First-principles data

DFT (LDA) run on Pca2₁ Hf0.25Zr0.75O2 with 6.25% Ba on cation sites, compensated by vacancies on 3.12% of O sites, stress-free, one quasi-random Zr23Hf7Ba2O62 cell finished: mean static dielectric constant at fixed strain = 24.4, static k value along the long a-axis at fixed strain = 21.8, low-frequency dielectric constant along [010], clamped cell = 24.7, static dielectric constant along the polar c axis at fixed strain = 26.7
DFT-r2SCAN run on polar orthorhombic Hf0.5Zr0.5O2 with Ge substituting for 3.12% of the cations, stress-free, one quasi-random Zr16Hf15GeO64 cell finished: mean static dielectric constant at fixed strain = 24.1, static k value along the long a-axis at fixed strain = 20.3, low-frequency dielectric constant along [010], clamped cell = 26.4, static dielectric constant along the polar c axis at fixed strain = 25.5
DFT (LDA) run on La-substituted m-phase Hf0.5Zr0.5O2 (P21/c) with a La cation fraction of 12.5% and a compensating O-vacancy fraction of 3.12%, clamped to the polar phase's (001) plane at -2% biaxial strain, in its own lowest orientation, one quasi-random Hf14Zr14La4O62 cell (remark: not checked against measurements) finished: mean static dielectric constant at fixed strain = 20.1, static ε_zz at fixed strain, z along the film normal, the long axis along z and the twofold axis normal to z = 17.9, mean electronic dielectric constant = 5.10, lowest principal static κ at fixed strain = 17.6, intermediate principal static dielectric constant (strain-clamped) = 19.8, greatest principal value of the static relative permittivity tensor at zero strain change = 22.9
DFT-PBEsol run on anatase TiO2 co-doped with 1 Be on Ti and 2 F on O sites per 8 formula units, lowest arrangement found, stress-free, space group P1, the ideal anatase cell's axes a ≤ b, single domain at 0 K and fixed strain (remark: the same calculation in r2SCAN+rVV10 missed its lab check; the cell is polar, so this may be a frozen ferroelectric's response) finished: average static dielectric constant = 39.4, static dielectric constant along a = 53.8, ε_b(0) = 40.3, c-axis static dielectric constant = 24.1
DFT (LDA) run on anatase TiO2, (001) film at -0.5% biaxial strain, space group I41/amd, the ideal anatase cell's axes a ≤ b, single domain at 0 K and fixed strain (remark: the same calculation in r2SCAN+rVV10 missed its lab check) finished: average static dielectric constant = 41.4, through-thickness static relative permittivity = 27.5, static dielectric constant along a = 48.4, ε_b(0) = 48.4, c-axis static dielectric constant = 27.5
DFT-HSE06 run on Pca2₁ HfO2 with 3.12% Mg on cation sites, compensated by vacancies on 1.56% of O sites, stress-free, one quasi-random Hf31MgO63 cell finished: mean static dielectric constant at fixed strain = 20.6, static k value along the long a-axis at fixed strain = 18.2, low-frequency dielectric constant along [010], clamped cell = 21.9, static dielectric constant along the polar c axis at fixed strain = 21.8
r2SCAN+rVV10 run on polar orthorhombic (Pca21) ZrO2 with Y on 12.5% of the cation sites and compensating vacancies on 3.12% of the O sites, with the dopants clustered on neighbouring sites, stress-free, Zr28Y4O62 cell (remark: the polar phase is strongly distorted) finished: mean static dielectric constant at fixed strain = 27.9, mean electronic dielectric constant = 4.87, static k value along the long a-axis at fixed strain = 22.6, low-frequency dielectric constant along [010], clamped cell = 27.5, static dielectric constant along the polar c axis at fixed strain = 33.7
r2SCAN+rVV10 run on Pca2₁ HfO2 with 6.25% Bi on cation sites, compensated by vacancies on 1.56% of O sites, stress-free, one quasi-random Hf30Bi2O63 cell finished: mean static dielectric constant at fixed strain = 22.0, static k value along the long a-axis at fixed strain = 19.8, low-frequency dielectric constant along [010], clamped cell = 23.1, static dielectric constant along the polar c axis at fixed strain = 23.2